DFT results

PBEsol ΔSCF on r²SCAN+rVV10 geometries gives an O atom (in CH3O; bonded to C, and to Hf of the surface; accepting 2 H bonds from O) of reacted SiMe3(OMe) (split into C3H9Si (on O) and CH3O (on Hf)) on hydroxylated monoclinic HfO2(-111) surface (2.3 terminal OH/nm², 2.3 bridging OH/nm²) (at a coverage of 0.76/nm²) (remark: its lab check passed, but had no case like this; other products may be lower) a core-level O 1s binding energy (from the vacuum level of the adsorbate-free surface, calibrated to one measured line) of 536.22 eV and a core-level O 1s binding-energy shift (relative to the substrate's own line) of 0.87 eV.

r²SCAN with semicore states predicts that an In atom (bonded to 5 O at 2.06 to 2.28 Å) in InGaZnO4 in the amorphous phase (pristine structure from quench run 1) (remark: such values missed their lab check, which had only other elements; a learned potential made the glass) has a quadrupole coupling C_Q of ¹¹⁵In of -189 MHz.

r2SCAN gives cleavage through a sheet of Si on Cu sites in the (111) plane of Cu in Fm-3m (silicon sheet concentration 4.52/nm², equivalent to 1 in every 4 primitive planar cells, neutral supercell, split at an interlayer distance of 2.06 Å) (remark: not checked against measurements) a relaxed work of separation (both faces together) of 2.79 J/m².

HSE06 gives Ag at an interstitial site in ZnO (in the lowest-energy configuration along its migration path) (remark: a rival form or path lies close; not checked against measurements) a relaxation volume (charge +1, Fermi level at the valence band top) of 19.1 Å³ and a relaxation volume (charge +1, Fermi level at the conduction band bottom) of 21.7 Å³.